Relaxed structures from a DFT study of (CH3)2NNH2 adsorbed on Ru(0001) precovered with 2.0 CH2CHCHCH2 per nm²

They can include metastable forms and reference structures, such as a clean host or a free molecule. Learned potentials proposed many of the starting structures, and made any amorphous part.

A slab (C10H20N2Ru64), relaxed in rev-vdW-DF2 with the first 32 atoms held:
96
Lattice="10.8425 0 0 -5.4212 9.3898 0 0 0 25" pbc="T T F"
Ru 0 1.565 6
Ru 2.711 1.565 6
Ru 5.421 1.565 6
Ru 8.132 1.565 6
Ru -1.355 3.912 6
Ru 1.355 3.912 6
Ru 4.066 3.912 6
Ru 6.777 3.912 6
Ru -2.711 6.26 6
Ru 0 6.26 6
Ru 2.711 6.26 6
Ru 5.421 6.26 6
Ru -4.066 8.607 6
Ru -1.355 8.607 6
Ru 1.355 8.607 6
Ru 4.066 8.607 6
Ru 1.355 0.783 8.138
Ru 4.066 0.783 8.138
Ru 6.777 0.783 8.138
Ru 9.487 0.783 8.138
Ru 0 3.13 8.138
Ru 2.711 3.13 8.138
Ru 5.421 3.13 8.138
Ru 8.132 3.13 8.138
Ru -1.355 5.477 8.138
Ru 1.355 5.477 8.138
Ru 4.066 5.477 8.138
Ru 6.777 5.477 8.138
Ru -2.711 7.825 8.138
Ru 0 7.825 8.138
Ru 2.711 7.825 8.138
Ru 5.421 7.825 8.138
Ru 5.43 1.567 10.246
Ru 0.008 1.551 10.253
Ru 2.703 1.563 10.279
Ru 8.136 1.562 10.275
Ru -1.354 3.912 10.274
Ru 1.358 3.909 10.265
Ru 4.07 3.902 10.267
Ru 6.792 3.908 10.286
Ru -2.699 6.257 10.259
Ru -0.001 6.25 10.265
Ru 2.714 6.253 10.265
Ru 5.427 6.256 10.263
Ru -4.068 8.592 10.277
Ru -1.352 8.613 10.254
Ru 1.365 8.609 10.258
Ru 4.077 8.614 10.289
Ru 1.394 0.743 12.347
Ru 4.063 0.778 12.297
Ru 9.477 0.805 12.345
Ru 5.442 3.115 12.305
Ru 4.071 5.437 12.287
Ru -1.377 5.492 12.312
Ru -2.681 7.844 12.289
Ru 2.732 7.783 12.331
Ru 6.769 0.772 12.381
Ru 2.744 3.135 12.391
Ru 8.125 3.124 12.354
Ru -0.015 3.162 12.382
Ru 6.778 5.493 12.393
Ru 1.386 5.551 12.363
Ru -0.031 7.836 12.392
Ru 5.439 7.791 12.361
C -1.185 2.284 14.171
C 1.727 6.724 14.246
H 1.31 1.163 14.324
C 1.339 2.299 14.281
H 9.659 1.162 14.361
H 2.592 7.452 14.366
C 6.623 0.412 14.509
C 0.074 2.954 14.496
C 0.427 7.348 14.526
N 5.858 7.387 14.494
H 8.752 2.72 14.635
C 2.628 2.893 14.551
N 6.393 6.018 14.638
H -4.201 8.045 14.638
C 0.187 8.747 14.562
H 4.425 5.251 14.657
H 7.612 0.115 14.888
H 3.408 2.21 14.907
H 1.989 5.856 14.873
H -0.346 6.691 14.935
H -0.818 9.045 14.885
H 6.291 1.349 14.979
H -2.503 6.696 15.029
H 2.614 3.848 15.091
H 0.057 3.882 15.078
H 5.14 7.559 15.217
H 5.682 4.146 15.261
C 5.347 5.192 15.263
H -2.842 5.02 15.533
C -3.25 6.039 15.498
H 5.147 5.535 16.299
H -3.5 6.388 16.518

A slab (C10H20N2Ru64), relaxed in rev-vdW-DF2 with the first 32 atoms held:
96
Lattice="10.8425 0 0 -5.4212 9.3898 0 0 0 25" pbc="T T F"
Ru 0 1.565 6
Ru 2.711 1.565 6
Ru 5.421 1.565 6
Ru 8.132 1.565 6
Ru -1.355 3.912 6
Ru 1.355 3.912 6
Ru 4.066 3.912 6
Ru 6.777 3.912 6
Ru -2.711 6.26 6
Ru 0 6.26 6
Ru 2.711 6.26 6
Ru 5.421 6.26 6
Ru -4.066 8.607 6
Ru -1.355 8.607 6
Ru 1.355 8.607 6
Ru 4.066 8.607 6
Ru 1.355 0.783 8.138
Ru 4.066 0.783 8.138
Ru 6.777 0.783 8.138
Ru 9.487 0.783 8.138
Ru 0 3.13 8.138
Ru 2.711 3.13 8.138
Ru 5.421 3.13 8.138
Ru 8.132 3.13 8.138
Ru -1.355 5.477 8.138
Ru 1.355 5.477 8.138
Ru 4.066 5.477 8.138
Ru 6.777 5.477 8.138
Ru -2.711 7.825 8.138
Ru 0 7.825 8.138
Ru 2.711 7.825 8.138
Ru 5.421 7.825 8.138
Ru 5.443 6.267 10.231
Ru 0.017 1.565 10.267
Ru 2.714 1.559 10.259
Ru 5.437 1.567 10.273
Ru 8.137 1.562 10.268
Ru -1.343 3.903 10.285
Ru 1.361 3.91 10.286
Ru 4.073 3.897 10.258
Ru 6.78 3.909 10.26
Ru -2.694 6.258 10.274
Ru 0.009 6.251 10.263
Ru 2.704 6.264 10.263
Ru -4.051 8.6 10.277
Ru -1.357 8.601 10.264
Ru 1.371 8.608 10.268
Ru 4.067 8.596 10.28
Ru 1.389 0.774 12.295
Ru 4.081 0.812 12.34
Ru 2.697 3.108 12.305
Ru 8.099 3.146 12.295
Ru -1.35 5.444 12.329
Ru 1.351 5.459 12.317
Ru 4.055 5.459 12.327
Ru 6.795 5.466 12.318
Ru 5.4 7.857 12.334
Ru 6.789 0.805 12.354
Ru 9.509 0.812 12.358
Ru 0.013 3.121 12.405
Ru 5.417 3.131 12.389
Ru -2.728 7.819 12.42
Ru 0.034 7.82 12.36
Ru 2.776 7.798 12.378
C -0.071 9.35 14.145
C 4.087 7.223 14.226
C 5.255 4.951 14.317
H 4.444 0.592 14.384
H 6.248 5.48 14.356
H 5.079 7.721 14.433
H 6.247 0.483 14.549
N 9.622 1.352 14.486
C 5.3 3.511 14.527
C 4.091 5.767 14.469
C -1.45 7.259 14.476
C -0.173 7.932 14.475
H 8.663 1.701 14.632
C -2.731 7.893 14.594
H 1.333 1.149 14.693
N -0.294 2.488 14.671
H -1.409 6.177 14.68
H 3.319 7.785 14.793
H 4.391 3.081 14.972
H 6.216 3.136 15.004
H 3.225 5.329 14.977
H -3.531 7.274 15.012
H 0.666 7.434 14.971
H -2.74 8.918 14.975
H -1.839 3.86 15.067
H 9.821 0.621 15.191
C 0.924 1.968 15.311
H 1.67 2.773 15.345
C -0.915 3.499 15.547
H -0.215 4.341 15.634
H 0.702 1.602 16.334
H -1.128 3.078 16.548

A slab (C10H20N2Ru64), relaxed in rev-vdW-DF2 with the first 32 atoms held:
96
Lattice="10.8425 0 0 -5.4212 9.3898 0 0 0 25" pbc="T T F"
Ru 0 1.565 6
Ru 2.711 1.565 6
Ru 5.421 1.565 6
Ru 8.132 1.565 6
Ru -1.355 3.912 6
Ru 1.355 3.912 6
Ru 4.066 3.912 6
Ru 6.777 3.912 6
Ru -2.711 6.26 6
Ru 0 6.26 6
Ru 2.711 6.26 6
Ru 5.421 6.26 6
Ru -4.066 8.607 6
Ru -1.355 8.607 6
Ru 1.355 8.607 6
Ru 4.066 8.607 6
Ru 1.355 0.783 8.138
Ru 4.066 0.783 8.138
Ru 6.777 0.783 8.138
Ru 9.487 0.783 8.138
Ru 0 3.13 8.138
Ru 2.711 3.13 8.138
Ru 5.421 3.13 8.138
Ru 8.132 3.13 8.138
Ru -1.355 5.477 8.138
Ru 1.355 5.477 8.138
Ru 4.066 5.477 8.138
Ru 6.777 5.477 8.138
Ru -2.711 7.825 8.138
Ru 0 7.825 8.138
Ru 2.711 7.825 8.138
Ru 5.421 7.825 8.138
Ru 5.436 1.558 10.238
Ru 0.017 1.569 10.258
Ru 2.707 1.559 10.265
Ru 8.132 1.565 10.272
Ru -1.348 3.894 10.279
Ru 1.355 3.917 10.29
Ru 4.077 3.908 10.251
Ru 6.782 3.911 10.261
Ru -2.698 6.25 10.255
Ru -0.001 6.258 10.27
Ru 2.725 6.26 10.273
Ru 5.426 6.261 10.259
Ru -4.071 8.609 10.264
Ru -1.353 8.602 10.276
Ru 1.361 8.606 10.285
Ru 4.07 8.595 10.278
Ru 1.383 0.793 12.293
Ru 4.059 0.796 12.332
Ru 6.792 0.782 12.343
Ru 2.676 3.125 12.333
Ru 8.118 3.158 12.296
Ru -1.341 5.43 12.333
Ru 1.353 5.49 12.307
Ru 6.78 5.484 12.332
Ru 2.717 7.828 12.321
Ru 5.412 7.82 12.338
Ru 9.498 0.794 12.356
Ru 0.004 3.11 12.396
Ru 5.454 3.125 12.403
Ru 4.03 5.491 12.408
Ru 0.03 7.816 12.391
Ru -2.731 7.856 12.39
C 5.25 1.738 14.162
C -3.889 6.987 14.164
H 4.284 1.164 14.337
H 3.025 3.318 14.309
C 3.987 3.918 14.291
H -1.411 5.86 14.31
C -1.37 6.99 14.287
H 6.943 5.87 14.36
N 9.567 1.292 14.482
C 5.191 3.154 14.512
C -2.631 7.651 14.502
H 6.093 1.174 14.604
H 8.606 1.641 14.613
C 3.846 5.325 14.571
H 6.047 7.442 14.609
C -0.078 7.577 14.553
H 1.317 1.108 14.728
N -0.346 2.406 14.747
H 2.86 5.658 14.912
H 0.702 6.89 14.898
H 9.732 0.521 15.15
H 5.994 3.599 15.108
H -1.902 3.758 15.14
H 4.674 5.801 15.11
H -0.079 8.531 15.094
H -2.644 8.571 15.095
C 0.837 1.839 15.406
H 1.547 2.65 15.609
C -0.99 3.39 15.634
H -0.299 4.234 15.764
H 0.555 1.348 16.361
H -1.231 2.944 16.619

A slab (C10H20N2Ru64), relaxed in rev-vdW-DF2 with the first 32 atoms held:
96
Lattice="10.8425 0 0 -5.4212 9.3898 0 0 0 25" pbc="T T F"
Ru 0 1.565 6
Ru 2.711 1.565 6
Ru 5.421 1.565 6
Ru 8.132 1.565 6
Ru -1.355 3.912 6
Ru 1.355 3.912 6
Ru 4.066 3.912 6
Ru 6.777 3.912 6
Ru -2.711 6.26 6
Ru 0 6.26 6
Ru 2.711 6.26 6
Ru 5.421 6.26 6
Ru -4.066 8.607 6
Ru -1.355 8.607 6
Ru 1.355 8.607 6
Ru 4.066 8.607 6
Ru 1.355 0.783 8.138
Ru 4.066 0.783 8.138
Ru 6.777 0.783 8.138
Ru 9.487 0.783 8.138
Ru 0 3.13 8.138
Ru 2.711 3.13 8.138
Ru 5.421 3.13 8.138
Ru 8.132 3.13 8.138
Ru -1.355 5.477 8.138
Ru 1.355 5.477 8.138
Ru 4.066 5.477 8.138
Ru 6.777 5.477 8.138
Ru -2.711 7.825 8.138
Ru 0 7.825 8.138
Ru 2.711 7.825 8.138
Ru 5.421 7.825 8.138
Ru 0.005 1.563 10.265
Ru 2.715 1.561 10.272
Ru 5.431 1.561 10.281
Ru 8.132 1.566 10.266
Ru -1.351 3.902 10.265
Ru 1.359 3.903 10.274
Ru 4.07 3.917 10.274
Ru 6.789 3.911 10.267
Ru 5.42 6.239 10.27
Ru -2.71 6.266 10.259
Ru 0.009 6.263 10.255
Ru 2.721 6.262 10.276
Ru -4.071 8.61 10.277
Ru -1.345 8.61 10.25
Ru 1.359 8.603 10.269
Ru 4.076 8.595 10.254
Ru 4.086 0.762 12.31
Ru 6.77 0.772 12.345
Ru 2.738 3.109 12.316
Ru 8.126 3.142 12.307
Ru 1.389 5.434 12.336
Ru 4.078 5.487 12.321
Ru 6.776 5.49 12.305
Ru -2.713 7.824 12.299
Ru 2.71 7.831 12.344
Ru 5.453 7.769 12.341
Ru 1.391 0.787 12.388
Ru 9.472 0.812 12.379
Ru 5.434 3.143 12.407
Ru 0.029 3.204 12.368
Ru -1.387 5.488 12.378
Ru -0.004 7.817 12.38
C 2.876 9.287 14.162
C 0.323 4.397 14.25
H 2.888 8.161 14.341
H 5.368 8.166 14.318
C 5.395 9.302 14.272
H 1.206 5.092 14.395
C 1.257 0.518 14.542
C 9.553 0.567 14.493
C -0.969 5.042 14.52
C -0.152 7.478 14.509
H 7.395 0.315 14.647
C -1.185 6.445 14.55
H 3.02 2.97 14.672
N 5.672 3.14 14.652
H 4.021 5.274 14.685
H 5.898 2.154 14.84
H 6.548 3.667 14.775
H 0.552 3.505 14.856
H -1.763 4.402 14.922
H -2.19 6.758 14.859
H 0.829 7.161 14.892
H -3.38 9.233 14.904
H -0.471 8.421 14.974
H 1.23 1.474 15.076
H 9.535 1.486 15.087
C 3.55 2.799 15.647
C 4.541 4.989 15.639
H 3.764 1.722 15.721
N 4.776 3.562 15.724
H 5.493 5.539 15.68
H 2.895 3.1 16.475
H 3.907 5.288 16.486

A slab (C10H20N2Ru64), relaxed in rev-vdW-DF2 with the first 32 atoms held:
96
Lattice="10.8425 0 0 -5.4212 9.3898 0 0 0 25" pbc="T T F"
Ru 0 1.565 6
Ru 2.711 1.565 6
Ru 5.421 1.565 6
Ru 8.132 1.565 6
Ru -1.355 3.912 6
Ru 1.355 3.912 6
Ru 4.066 3.912 6
Ru 6.777 3.912 6
Ru -2.711 6.26 6
Ru 0 6.26 6
Ru 2.711 6.26 6
Ru 5.421 6.26 6
Ru -4.066 8.607 6
Ru -1.355 8.607 6
Ru 1.355 8.607 6
Ru 4.066 8.607 6
Ru 1.355 0.783 8.138
Ru 4.066 0.783 8.138
Ru 6.777 0.783 8.138
Ru 9.487 0.783 8.138
Ru 0 3.13 8.138
Ru 2.711 3.13 8.138
Ru 5.421 3.13 8.138
Ru 8.132 3.13 8.138
Ru -1.355 5.477 8.138
Ru 1.355 5.477 8.138
Ru 4.066 5.477 8.138
Ru 6.777 5.477 8.138
Ru -2.711 7.825 8.138
Ru 0 7.825 8.138
Ru 2.711 7.825 8.138
Ru 5.421 7.825 8.138
Ru -1.344 3.906 10.236
Ru 0.004 1.563 10.286
Ru 2.719 1.555 10.277
Ru 5.418 1.567 10.27
Ru 8.135 1.561 10.274
Ru 1.358 3.917 10.27
Ru 4.08 3.911 10.265
Ru 6.771 3.905 10.268
Ru 2.716 6.243 10.285
Ru -2.7 6.257 10.255
Ru 0.009 6.257 10.268
Ru 5.424 6.262 10.28
Ru -4.049 8.608 10.266
Ru -1.35 8.608 10.259
Ru 1.367 8.598 10.255
Ru 4.066 8.603 10.266
Ru 1.371 0.799 12.318
Ru 4.056 0.783 12.342
Ru 0.031 3.132 12.34
Ru 2.697 3.122 12.319
Ru 5.432 3.145 12.313
Ru 8.13 3.142 12.33
Ru 1.358 5.483 12.312
Ru 6.751 5.475 12.334
Ru 0.004 7.831 12.33
Ru 2.723 7.787 12.338
Ru 5.425 7.838 12.299
Ru 6.756 0.817 12.386
Ru 9.517 0.771 12.384
Ru -1.322 5.472 12.402
Ru 4.07 5.464 12.404
Ru -2.747 7.839 12.406
C -1.498 4.078 14.157
C 0.172 9.36 14.164
H 8.382 3.498 14.334
H 7.113 5.639 14.312
C -2.772 6.249 14.293
H 2.63 8.22 14.314
C 2.689 9.353 14.283
H 0.16 8.245 14.365
C 9.407 0.541 14.546
C 6.854 0.63 14.499
C -1.565 5.491 14.515
H 4.688 0.434 14.603
H 2.886 3.114 14.604
H -0.645 3.521 14.591
C -2.916 7.658 14.568
H 5.41 3.384 14.734
N 3.963 5.605 14.675
H 3.074 6.116 14.772
H 4.706 6.274 14.92
H -3.9 7.992 14.914
H 4.761 9.241 14.896
H 9.413 1.496 15.084
H 6.845 1.555 15.083
H -0.76 5.938 15.105
H -2.089 8.136 15.106
H 1.888 4.29 15.531
C 2.823 3.712 15.556
C 5.216 3.872 15.725
N 3.958 4.592 15.729
H 6.049 4.558 15.944
H 2.796 3.004 16.397
H 5.176 3.101 16.506
